Calculated properties

The (100) face of Rh2Si (Pnma, no. 62) (t_film = 10.7 Å) was studied in DFT (PBEsol), where its E_vac − EF equals 4.56 eV.
Within HISS, the (110) surface of Rh4CuAl5 (P4/mmm) (8.4 Å film) is found to have an E_vac − EF of 4.73 eV.
Within DFT (r2SCAN), the (10-10) face of CoPd (P-3m1, no. 164) (t_film = 6.8 Å) is found to have an E_vac − EF of 4.84 eV.
A (010)-oriented film of Ca2PdAu (≈9-Å-thick layer with the outermost Au substituted by Zn, indices in the ordered crystal's lattice basis) was studied in DFT (PBEsol), where its E_vac − EF equals 3.17 eV.
Within HISS, a 2D form of NbS2 (R3m, no. 160) (number of layers: 1) is found to have an E_vac − EF of 5.51 eV.
The (10-10) face of BaCa3Pd (P6_3/mmc, no. 194) (t_film = 14.1 Å) was studied in optB88-vdW, where its E_vac − EF equals 2.50 eV.
Within DFT (PBEsol), the (0001) face of Au2In3 (P6_3/mmc, no. 194) (t_film = 13.2 Å) is found to have an E_vac − EF of 3.85 eV.
Within HISS, a (001)-oriented film of Co3PtNi2 (thickness ≈ 10 Å, Fe substituted for the outermost Co) (remark: doubtful: the run may have ended in a false, metastable or unconverged electronic or spin state) is found to have an E_vac − EF of 4.20 eV.
A (100)-oriented film of Y2Zn2Al (ca. 10 Å thick, in the ordered crystal's own setting) was studied in hybrid DFT (HSE06), where its E_vac − EF equals 2.98 eV.
A (110)-oriented film of La5ScZn4 (thickness ≈ 8 Å, Hg substituted for the outermost Zn) was studied in hybrid DFT (HSE06), where its E_vac − EF equals 3.29 eV.
Within MS-PBEl, the (10-10) face of YRhZn (P-62m, no. 189) (t_film = 12.2 Å) is found to have an E_vac − EF of 2.94 eV.
The (110) face of Sc2Pd2Ge (C2/c, no. 15) (t_film = 9.5 Å) was studied in SG4, where its E_vac − EF equals 2.97 eV.
Within DFT (LDA), the (10-10) face of Zr2Ge (P-62m, no. 189) (t_film = 19.2 Å) is found to have an E_vac − EF of 3.91 eV.
The (10-11) face of Pd3S2 (R32, no. 155) (t_film = 8.7 Å) was studied in DFT (r2SCAN), where its E_vac − EF equals 4.89 eV.
Within DFT (r2SCAN), the (100) surface of Zr2IrPtSi2 (Pmn21) (7.8 Å film) is found to have an E_vac − EF of 4.43 eV.
The (10-10) surface of LiYCu2P2 (P-3m1) (3.4 Å film) was studied in BEEF-vdW, where its E_vac − EF equals 4.34 eV.
Within TASK, the (100) face of HfIr8 (I4/mmm, no. 139) (t_film = 8.2 Å) is found to have an E_vac − EF of 4.26 eV.
The (11-20) face of MnNi3Ga2 (P-3m1, no. 164) (t_film = 8.1 Å) was studied in hybrid DFT (HSE06), where its E_vac − EF equals 4.62 eV.
The (101) face of Ti5GaSb2 (I4/mcm, no. 140) (t_film = 9.2 Å) was studied in DFT (r2SCAN), where its E_vac − EF equals 3.82 eV.
Within LDA+SOC, the (010) face of AuAl (Pnma, no. 62) (t_film = 5.3 Å) is found to have an E_vac − EF of 4.38 eV.
Within DFT (r2SCAN), the (10-10) surface of AlNbC2 (R-3m) (9.0 Å film) is found to have an E_vac − EF of 4.45 eV.
The (110) face of W4Mo4Cr (Fmmm, no. 69) (t_film = 8.0 Å) was studied in DFT (PBEsol), where its E_vac − EF equals 4.15 eV.
Within HSE12s, the (10-10) face of NbMo6 (R-3, no. 148) (t_film = 10.2 Å) is found to have an E_vac − EF of 4.27 eV.
The (100) face of Ir3Zn (I4/mmm, no. 139) (t_film = 7.6 Å) was studied in r2SCAN+D3(BJ), where its E_vac − EF equals 5.26 eV.
The (110) face of Ir3PtAl4 (P4/mmm, no. 123) (t_film = 10.3 Å) was studied in HISS, where its E_vac − EF equals 5.13 eV.
The (10-10) face of Ga3Bi (P6_3/mmc, no. 194) (t_film = 11.4 Å) was studied in DFT (PBEsol), where its E_vac − EF equals 4.19 eV.
A (101)-oriented film of WRh3Al2 (approximately 11 Å in thickness, {301}-oriented in the parent tetragonal frame, titanium in place of the outermost aluminum) was studied in DFT (r2SCAN), where its E_vac − EF equals 3.70 eV.
Within hybrid DFT (HSE06), the (110) face of Ba4SrZn5 (P4/mmm, no. 123) (t_film = 5.6 Å) is found to have an E_vac − EF of 2.43 eV.
The (110) face of Ti3Fe2Ga (P4/mmm, no. 123) (t_film = 8.2 Å) was studied in DFT (r2SCAN), where its E_vac − EF equals 4.42 eV.
Within DFT (LDA), the (10-10) face of Mg6MnGa2 (P-62m, no. 189) (t_film = 6.9 Å) (remark: not the ground state) is found to have an E_vac − EF of 4.06 eV.
Within hybrid DFT (HSE06), the (100) face of Pd4AuIn (C2/m, no. 12) (t_film = 8.4 Å) (remark: doubtful) is found to have an E_vac − EF of 4.65 eV.
Within DFT (PBEsol), the (010) face of Sr2Ag2In (C2/c, no. 15) (t_film = 9.1 Å) is found to have an E_vac − EF of 2.99 eV.